formula, space group, system, method, remark, result
cubic In3Te4, Fd-3m, "neutral point defect C(i), 28-atom cell, In-rich", DFT-PBEsol, "doubtful: the cells may differ in a second way, such as a distortion that only some of them made, so their differences needn't come from the stated change", formation energy 2.9 eV
orthorhombic Ni2Pd4Si3(010), Amm2, 10.6 Å film, DFT-PBE, -, work function 4.6 eV
MoCoNiCu, I-4m2, "(100) surface, 3.6 Å film", PET-OMat-S (machine-learned potential), -, surface energy 2.1 J/m2
rhombohedral GeS2Sb2Te2, R3m, "point defect Cl(Te) (6-fold site), 7.14% Cl", rVV10, -, computed widest gap near the Fermi level 0.491 eV; computed gap between filled and empty levels 0.000 eV